- H/Ge(111) (1 ML, one H on each top Ge), surface Ge atom (bonded to 3 Ge, and to Si of the adsorbate; 0.1 Å above the adsorbate-free surface's top heavy atom) beside the adsorbed product of the step Ge-H* + SiMe3(NMe2) → Ge-SiMe3* + HNMe2, adsorbed at an areal density of 0.80/nm²: HSE06 ΔSCF on r²SCAN+rVV10 geometries (remark: its lab check passed, but had no case like this; a 3p hole stands in for the 3d one; the product may have lower forms) core-level Ge 3d5/2 binding energy (from the vacuum level of the adsorbate-free surface, calibrated to one measured line) 33.73 eV, core-level Ge 3d5/2 binding-energy shift (relative to the substrate's own line) -0.08 eV